Within PBEsol, the Sn5SrTe6(010) surface (C2/m, No. 12) (6.7 Å film) is found to have a surface energy γ of 0.53 J m-2. Within HSE06, Pt substituting for Zn in Zn2SiO4 (I-42d) (1 in 8) is found to have a calculated largest gap near EF of 2.543 eV, a calculated energy gap between occupied and unoccupied states of 2.543 eV and a total magnetic moment per cell of 2 μB. Experiment gives undoped Zn2SiO4 (willemite, R-3) a band gap of 5.4 eV. AlNb2MoC3 (Cm, No. 8) was studied in r²SCAN, where its lattice parameter a equals 5.389 Å, its b-axis length equals 3.111 Å, its c-axis length equals 9.918 Å, its density equals 7.002 g/cm3, its average nearest-neighbour interatomic distance equals 2.125 Å and its mean bond length at the Nb site for 3-fold coordination equals 2.189 Å. Within r²SCAN, the (10-10) surface of RuCo3 (P-3m1) (11.1 Å film) is found to have a work function Φ of 4.76 eV.